* gaseous VCl3(SH)⁻, triplet, anion of: trichloro(sulfanyl)vanadium: ωB97X-D3(BJ) V–Cl distance (center to ligand) 2.240 angstrom, V–S separation 2.296 angstrom, smallest angle between two V–Cl bonds at the same V atom 110 °, largest chlorine–vanadium–chlorine bond angle 111 °, narrowest Cl–V–S angle 103 °, largest ∠Cl–V–S 111 °
* the gas-phase insertion VOCl3 + SiH2 → VO(SiH2Cl)Cl2: ωB97X-D3(BJ) bond length r(V–Cl) (reactant 1, reacting bond) 2.12 angstrom, Mayer bond order of the reacting V-Cl bond in the first reactant 1.12, q_Hirshfeld(V) in the first reactant 0.45 e
* the gas-phase abstraction VCl4 + SiH3 → VCl3 + SiH3Cl: ωB97X-D3(BJ) bond length r(V–Cl) (reactant 1, reacting bond) 2.12 angstrom, Mayer bond order of the reacting V-Cl bond in the first reactant 1.20, q_Hirshfeld(V) in the first reactant 0.34 e
* product complex for the gas-phase abstraction reaction VOCl3 + SiH3 → VOCl2 + SiH3Cl, S = 1/2: ωB97X-D3(BJ) V-Cl bond length (bond that breaks during the reaction) 2.42 angstrom, Mayer bond order of the V–Cl bond broken in the reaction 0.46, Si-Cl bond distance (bond that forms during the reaction) 2.13 angstrom, bond order (Mayer) of the Si–Cl bond formed on going from reactants to products 0.88